Q: What does r2SCAN with HSE06 band edges give for antisite magnesium on the silicon sublattice (Mg_Si) in olivine-type Mg2SiSe4?
A: The charge-state transition level (2+/0) referenced to the VBM is 0.65 eV, the charge-state transition level (2+/0) under the CBM is 2.42 eV, the charge-state transition level (-/2-) referenced to the VBM is 1.03 eV and the charge-state transition level (-/2-) under the CBM is 2.04 eV.

Q: What does r2SCAN on a learned potential's paths give for vacancy-mediated oxygen self-diffusion in La3YO6 [No. 148] (ion charge: -2, path: the easiest)?
A: The diffusion barrier is 0.76 eV.

Task: estimate the r2SCAN result for the dilute limit of Rh doping in Pd3Te2 [No. 63] (remark: it replaces Pd).
Answer: heat of solution ΔH_sol at the solubility limit 0.40 eV and volume change ΔV -2.7 Å³ per solute atom

Q: What does HSE06 give for the (100) surface of LiSrBS3 [No. 62] (outermost layer half a plane of Li, subsurface S, from the bulk band edges)?
A: The ionization potential is 5.87 eV.

Task: estimate the r2SCAN result for the (110) surface of Mg6Ir [No. 63] (outermost layer Mg, subsurface 2 Mg).
Answer: average surface stress (f_xx + f_yy)/2 (positive in tension) 0.3 N/m

Task: estimate the HSE06 result for the (110) surface of LiSbF4 (lithium tetrafluoroantimonate(III)) [No. 198] (outermost layer SbF, subsurface F, from the bulk band edges).
Answer: ionization potential 8.42 eV

Q: What does r2SCAN with HSE06 band edges give for a strontium vacancy (V_Sr) in SrCaNF [No. 160]?
A: The charge-state transition level (4+/3+) referenced to the VBM is 0.85 eV, the charge-state transition level (4+/3+) under the CBM is 2.00 eV, the charge-state transition level (+/-) referenced to the VBM is 1.15 eV, the charge-state transition level (+/-) under the CBM is 1.70 eV, the charge-state transition level (-/2-) referenced to the VBM is 1.18 eV and the charge-state transition level (-/2-) under the CBM is 1.67 eV.

Task: estimate the r2SCAN result for the (111) surface of LaIr2 [Fd-3m] (ending in half a plane of Ir over La).
Answer: workfunction 2.83 eV

Q: What does r2SCAN give for the (010) surface of RbSb2(PO4)(SO4)2 [No. 2] (outermost layer half a plane of O, subsurface half a plane of O and OS)?
A: The surface formation energy is 0.18 J m-2.

Q: What does r2SCAN with HSE06 band edges give for interstitial H in Cu6TaNbSe8 [F-43m]?
A: The emission FWHM at room temperature for electron capture in charge state +1 is 0.45 eV.

Task: estimate the HSE06 result for chlorine on the oxygen site (Cl_O) in Sn3O4 (tritin tetraoxide) [No. 135] (at (x, y, z) = (0.33, 0.83, 0.25), Wyckoff 8g) (remark: further charges may be stable).
Answer: charge-state transition level (+/-) referenced to the VBM 1.77 eV and charge-state transition level (+/-) under the CBM 0.58 eV

Task: estimate the r2SCAN result for a self-trapped hole in TiGe2O6 [C2/c].
Answer: polaron stabilization energy 0.80 eV, level position above the VBM 2.44 eV, distortion energy E_dist 1.56 eV and hopping barrier 0.36 eV